DFT results

Compound & Space group & Functional & Remark & Result \\
\hline
Nb$_3$SeI$_6$Br & P3m1 & r²SCAN+rVV10 shifted to the HSE06 gap & - & refractive index at 589 nm (across c) 3.25; refractive index at 589 nm (along c) 2.22 \\
NaPrCu$_2$F$_8$ & I422 & hybrid DFT (HSE06) & 4f levels left out & calculated band gap 5.57 eV \\
Zn$_2$HfCl$_8$ & C2/m & r²SCAN+rVV10 shifted to the HSE06 gap & - & onset of direct absorption at 1 per μm 5.21 eV; calculated onset above band gap 0.40 eV; onset of direct absorption at 10 per μm 5.56 eV; direct absorption at 589 nm 0.00 per μm; efficiency of an ideal solar cell 0.5 μm thick by direct absorption 0.0 % \\
NaFeBr3 & Ama2 & hybrid DFT (HSE06) & - & calculated least direct gap 3.75 eV \\
C$_{10}$H$_{12}$N$_2$O$_3$S & P-1 & r²SCAN+rVV10 & - & hole mass (at 20° from b) 5.6 m_e; hole mass (at 28° from the normal to the bc plane) 34 m_e \\
Ba2CaCuGa2F14 & C2/c & r²SCAN+U & - & field gradient Vzz (Ba) 5.12 ×10²¹ V/m²; field gradient's asymmetry (Ba) 0.31; quadrupole coupling size (Ba) 29.2 MHz; highest NQR line (Ba) 14.9 MHz; field gradient Vzz (Ca) 2.38 ×10²¹ V/m²; field gradient's asymmetry (Ca) 0.85 \\
MoRu$_4$Ga$_3$ & I4/mmm & DFT (r2SCAN) & - & mean Bader charge (Mo) 0.94 e; mean Bader charge (Ru) -0.61 e; mean Bader charge (Ga) 0.50 e \\
Ca$_3$LaMg$_4$ & P4/mmm & DFT (r2SCAN) & - & states at the Fermi level per eV per atom of its element (Ca 3d) 0.78; states at the Fermi level per eV per atom of its element (La 5d) 1.25; states at the Fermi level per eV per atom of its element (La 4f) 0.13 \\
Mg$_7$Al$_{10}$ & R-3m & DFT (r2SCAN) & - & mean Bader charge (Mg) 1.44 e; mean Bader charge (Al) -1.01 e \\
EuPd$_3$S$_4$ & Pm-3n & DFT (r2SCAN) & - & interband ε2 (3 eV) 9.8; interband ε2 (5 eV) 5.3 \\
NaBe$_2$InF$_8$ & C2/m & r²SCAN shifted to the HSE06 gap & - & onset of direct absorption at 1 per μm 7.42 eV; calculated onset above band gap 0.54 eV; onset of direct absorption at 10 per μm 8.50 eV; direct absorption at 589 nm 0.00 per μm; efficiency of an ideal solar cell 0.5 μm thick by direct absorption 0.0 % \\
CaPbZn$_2$F$_8$ & I-4 & r²SCAN shifted to the HSE06 gap & - & refractive index at long wavelengths 1.59; electronic permittivity 2.52; refractive index at 589 nm 1.60; birefringence at long wavelengths 0.005; birefringence at 589 nm 0.006; Abbe number 53 \\
Cs$_3$HSe$_2$O$_8$ & C2/c & DFT (r2SCAN) & - & elastic constant (C46) 4.9 GPa \\
Ca$_2$Rh$_5$SnB$_2$ & P4/mbm & DFT (r2SCAN) & - & energy of formation -0.68 eV/atom \\
Cd2(SeO3)F2 & Pnma & DFT (r2SCAN) & - & electrons per atom (filled shells, Cd 4d) 9.9; band centre from the valence band top (filled shells, Cd 4d) -5.91 eV; electrons per atom (filled shells, Se 4p) 2.1; band centre from the valence band top (filled shells, Se 4p) -4.48 eV; electrons per atom (filled shells, O 2p) 5.0; band centre from the valence band top (filled shells, O 2p) -2.48 eV \\
Ag$_2$SnSe$_3$ & Cmc2$_1$ & r²SCAN+rVV10 & - & hole mass (along c) 0.82 m_e; hole mass (along b) 1.2 m_e; hole mass (along a) 2.6 m_e \\